Calculated properties

At the PET-OMat-S (machine-learned potential) level, Zr3VNi8Ga4 in Pm-3m shows a transverse speed of sound in a polycrystal of 2.329 km/s and an elastic Debye temperature of 326.7 K.
According to PET-OMat-S (machine-learned potential), monoclinic NiPd5C2 in C2, #5 has a transverse speed of sound in a polycrystal of 2.183 km/s and an elastic Debye temperature of 312.4 K.
According to PET-OMat-S (machine-learned potential), monoclinic Hg3Zn3Se3STe2 in Cm, #8 has a transverse speed of sound in a polycrystal of 1.663 km/s and an elastic Debye temperature of 181.7 K.
At the MACE-MPA-0 (machine-learned potential) level, Ba3SrCu2As2O2 in Pm shows a transverse speed of sound in a polycrystal of 2.220 km/s and an elastic Debye temperature of 255.1 K.
At the PET-MAD-S 1.6 (machine-learned potential) level, orthorhombic MoIr5RhGa in Pmmm, #47 shows a transverse speed of sound in a polycrystal of 2.873 km/s and an elastic Debye temperature of 392.6 K.
At the MACE-MPA-0 (machine-learned potential) level, orthorhombic ZrTiGe in Ima2, #46 shows a transverse speed of sound in a polycrystal of 3.077 km/s and an elastic Debye temperature of 387.5 K.
At the PET-OMAD-S (machine-learned potential) level, orthorhombic Zr8C5N in Immm, #71 shows a transverse speed of sound in a polycrystal of 4.082 km/s and an elastic Debye temperature of 553.9 K.
According to PBEsol, rhombohedral Ti4Ir2Co in R-3m, #166 has a transverse speed of sound in a polycrystal of 2.430 km/s and an elastic Debye temperature of 327.1 K.
According to PET-MAD-S 1.6+D3(BJ) (machine-learned potential), monoclinic Cd2Zn2Te3S in Cm, #8 has a transverse speed of sound in a polycrystal of 1.785 km/s and an elastic Debye temperature of 194.7 K.
At the WC level, orthorhombic ordered Cd0.8Hg0.2S in Imm2, #44 shows a transverse speed of sound in a polycrystal of 1.707 km/s and an elastic Debye temperature of 196.1 K.
According to PET-OMat-S (machine-learned potential), tetragonal W2Pd12InGa in I4/mmm, #139 has a transverse speed of sound in a polycrystal of 2.393 km/s and an elastic Debye temperature of 319.9 K.
According to Stillinger-Weber (force field), triclinic Cd2Zn3Hg3S6Se2 in P1, #1 has a transverse speed of sound in a polycrystal of 2.192 km/s and an elastic Debye temperature of 254.3 K.
At the PET-MAD-S 1.6 (machine-learned potential) level, Nb4Ru8Li3In in Pm-3m shows a transverse speed of sound in a polycrystal of 3.146 km/s and an elastic Debye temperature of 426.9 K.
At the PET-OMat-S (machine-learned potential) level, orthorhombic ordered TaSi0.5Ge1.5 in Amm2, #38 shows a transverse speed of sound in a polycrystal of 3.070 km/s and an elastic Debye temperature of 401.2 K.
At the PET-MAD-S 1.6 (machine-learned potential) level, orthorhombic Mg4Cd5HgTe10 in C222, #21 shows a transverse speed of sound in a polycrystal of 1.458 km/s and an elastic Debye temperature of 150.1 K.
According to SevenNet-0 (machine-learned potential), monoclinic AgZnHgGaS2Se2 in Cm, #8 has a transverse speed of sound in a polycrystal of 1.599 km/s and an elastic Debye temperature of 184.1 K.
At the r2SCAN level, orthorhombic HgGeSe in Pmn21, #31 (remark: doubtful: it relaxed to a cell whose proportions differ from the given one's by over 8%) shows a transverse speed of sound in a polycrystal of 0.821 km/s and an elastic Debye temperature of 91.11 K.
At the r2SCAN level, monoclinic Pd3Te2Se2 in Cm, #8 shows a transverse speed of sound in a polycrystal of 1.696 km/s and an elastic Debye temperature of 204.2 K.
At the r2SCAN level, monoclinic Pb6S2TeSe3 in Cm, #8 shows a transverse speed of sound in a polycrystal of 1.794 km/s and an elastic Debye temperature of 192.2 K.
At the r2SCAN level, triclinic Nb10PtAu in P-1, #2 shows a transverse speed of sound in a polycrystal of 2.320 km/s and an elastic Debye temperature of 298.7 K.
According to PET-OMat-S (machine-learned potential), Zr4TiPt in Amm2 has a transverse speed of sound in a polycrystal of 1.644 km/s and an elastic Debye temperature of 202.6 K.
According to SevenNet-l3i5 (machine-learned potential), monoclinic Cd3Al2GaBi3Te3 in Cm, #8 has a transverse speed of sound in a polycrystal of 1.378 km/s and an elastic Debye temperature of 141.2 K.
At the PET-OMAD-S (machine-learned potential) level, monoclinic SrCaYAgSe4 in P2/m, #10 shows a transverse speed of sound in a polycrystal of 2.203 km/s and an elastic Debye temperature of 249.4 K.
According to MACE-MPA-0 (machine-learned potential), triclinic MoW5Fe2S8 in P1, #1 has a transverse speed of sound in a polycrystal of 2.250 km/s and an elastic Debye temperature of 292.5 K.